First-principles data

RPBE run on F segregated at the Σ5 (310)[001] symmetric tilt grain boundary in bcc W, Γ = 1/0.79 atoms/nm² (remark: the same calculation in r2SCAN missed its lab check) finished: segregation energy from a substitutional site in bulk W (negative if bound) (most stable site) = -2.57 eV